Within RPA@r²SCAN, CaO2 in I4_1/amd is found to have a formation enthalpy of -1.32 eV/atom. Experimentally, CaO2 (I4/mmm) has a formation enthalpy of -157.5 kcal/mol. ordered Hf2.5Zr0.5S in C2 was studied in GGA-PBEsol, where its formation enthalpy equals -0.71 eV/atom. NbTaCa4O9 in P3c1 was studied in WC (remark: doubtful: it includes the strain energy of another functional's geometry), where its formation enthalpy equals -3.28 eV/atom. ordered Pt3Te0.5Se3.5 in Cm was studied in rVV10, where its formation enthalpy equals -0.30 eV/atom. Within HSE, K4Mg4As2BiSb in I4mm is found to have a formation enthalpy of -0.69 eV/atom. Hf4Mo in Fmmm was studied in GGA-PBEsol, where its formation enthalpy equals 0.11 eV/atom. Within GGA-PBEsol, GaInSe3 in P6_3/mmc is found to have a formation enthalpy of -0.37 eV/atom. VMo2Si3C6 in P3m1 was studied in GGA-PBEsol, where its formation enthalpy equals 0.18 eV/atom. Mo2Co2Si3Ge in P4mm was studied in RPA@r²SCAN, where its formation enthalpy equals -0.05 eV/atom. Within HSE, Ta4V3CrFe4 in P2/m is found to have a formation enthalpy of 0.33 eV/atom. SnNbS2Se2 in P-3m1 was studied in r²SCAN-L (remark: doubtful: it includes the strain energy of another functional's geometry), where its formation enthalpy equals -0.69 eV/atom. GaAlAg2O4 in P2/m was studied in SCAN (remark: doubtful: it includes the strain energy of another functional's geometry), where its formation enthalpy equals -1.85 eV/atom. Within r²SCAN, Sn4Si2TeSe in P-6m2 is found to have a formation enthalpy of 0.09 eV/atom. Al4InPAs4 in R3m was studied in SCAN, where its formation enthalpy equals -0.55 eV/atom. Within r²SCAN, Al2BeP2 in P6_3/mmc is found to have a formation enthalpy of -0.11 eV/atom. Within BLYP, wurtzite InSb is found to have a formation enthalpy of -0.21 eV/atom. Experiment gives InSb (F-43m) a formation enthalpy of -30.5 kJ/mol, or -0.158 eV/atom (298.15 K). VHf2NbO8 in Cmm2 was studied in SCAN (remark: doubtful: it includes the strain energy of another functional's geometry), where its formation enthalpy equals -3.37 eV/atom. ordered Zr2Al0.5In0.5 in Cm was studied in PET-OMat-S (machine-learned potential), where its formation enthalpy equals -0.31 eV/atom. W5As4 in I4/m was studied in PET-OMAD-S (machine-learned potential), where its formation enthalpy equals -0.03 eV/atom. Within SevenNet-0+D3(BJ) (machine-learned potential), Mg2Zn2SeTe3 in P3m1 is found to have a formation enthalpy of -0.69 eV/atom. Within r²SCAN+rVV10, SnTi2ZrTe8 in P2 (remark: doubtful: it includes the strain energy of another functional's geometry) is found to have a formation enthalpy of -0.68 eV/atom. Ga2Co2S5 in P6_3/mmc was studied in rev-vdW-DF2, where its formation enthalpy equals -0.60 eV/atom. Within MACE-MPA-0 (machine-learned potential), MnAu6Li in C2/m is found to have a formation enthalpy of -0.22 eV/atom. Zr2SSeTe2 in Pmm2 was studied in r²SCAN (remark: doubtful: it includes the strain energy of another functional's geometry), where its formation enthalpy equals -1.16 eV/atom.